Simulation summary

Calculations on CsMgInAs2 (space group C2/m) with PET-MAD-S 1.6 (machine-learned potential) yield a ΔH$_{f}$ of -0.7 eV/atom. With rMS-RPBEl, we obtain for a neutral $\mathrm{O_{i}}$ center in tetragonal SrZnSbF (space group P4/nmm) (32-atom supercell, referenced to the pure elements) (remark: doubtful: it includes the strain energy of another functional's geometry) a formation energy E$_{f}$ of -1.6 eV. With TASK, we obtain for a neutral Na-on-K antisite in KNaTa2O6 (space group Amm2) (40-atom cell) a computed widest band gap in the vicinity of the Fermi level of 3.376 eV and a computed occupied-unoccupied gap of 3.376 eV. With HSE06, we obtain for monoclinic NiCu$_{5}$Al$_{4}$ (010) (space group Cm) (d$_{slab}$ = 8.1 Å) (remark: doubtful: it includes the strain energy of another functional's geometry) a surface energy of 1.4 J/m2.